Computed values

La(SeO3)F in #14 by r²SCAN => nearest neighbours (Se–O) 1.68 Å, nearest neighbours (La–F) 2.39 Å, nearest neighbours (La–O) 2.46 Å
V3FeRu2 in #65 by r²SCAN => nearest neighbours (V–Fe) 2.52 Å, nearest neighbours (V–Ru) 2.55 Å
CsCuMn2I8 in P-3 by r²SCAN+U+rVV10 => nearest neighbours (Mn–I) 2.66 Å, nearest neighbours (Cu–I) 2.76 Å, nearest neighbours (Cs–I) 4.03 Å
TiW7 in #166 by r²SCAN => nearest neighbours (W–W) 2.71 Å, nearest neighbours (Ti–W) 2.74 Å
Ni3Pt in Cmmm by r²SCAN => nearest neighbours (Ni–Ni) 2.43 Å, nearest neighbours (Ni–Pt) 2.54 Å
La4RhIrAu2 in P2/m by r²SCAN => nearest neighbours (La–Ir) 2.90 Å, nearest neighbours (La–Rh) 2.91 Å, nearest neighbours (La–Au) 3.17 Å
K2Ti(OH)6 in #148 by r²SCAN+rVV10 => nearest neighbours (O–H) 0.96 Å, nearest neighbours (Ti–O) 1.98 Å, nearest neighbours (K–O) 2.68 Å
Sc2Pd3Ag4 in #12 by r²SCAN => nearest neighbours (Sc–Pd) 2.72 Å, nearest neighbours (Ag–Ag) 2.78 Å, nearest neighbours (Pd–Ag) 2.81 Å
Ba4MgGe2N6 in #70 by r²SCAN => nearest neighbours (Ge–N) 1.84 Å, nearest neighbours (Mg–N) 2.20 Å, nearest neighbours (Ba–N) 2.61 Å
Sr2CdBr6 in #147 by r²SCAN+rVV10 => nearest neighbours (Cd–Br) 2.82 Å, nearest neighbours (Sr–Br) 3.10 Å
CsCe2CuTeSe3 in #63 by r²SCAN+rVV10 => nearest neighbours (Cu–Se) 2.47 Å, nearest neighbours (Ce–Se) 2.89 Å, nearest neighbours (Ce–Te) 3.23 Å, nearest neighbours (Cs–Se) 3.58 Å
BaPd2Sb2 in #139 by r²SCAN+rVV10 => nearest neighbours (Pd–Sb) 2.68 Å, nearest neighbours (Ba–Pd) 3.63 Å
La3Mg3Pd2Pt in #189 by r²SCAN => nearest neighbours (Mg–Pt) 2.75 Å, nearest neighbours (Mg–Pd) 3.03 Å, nearest neighbours (La–Pd) 3.12 Å
CoPd5Cu6 in #71 by r²SCAN => nearest neighbours (Co–Cu) 2.51 Å, nearest neighbours (Pd–Cu) 2.55 Å
Na3(SeO4)F in #215 by r²SCAN => nearest neighbours (Se–O) 1.65 Å, nearest neighbours (Na–O) 2.39 Å, nearest neighbours (Na–F) 2.50 Å
LaPtSb in #156 by r²SCAN+rVV10 => nearest neighbours (Pt–Sb) 2.64 Å, nearest neighbours (La–Pt) 3.27 Å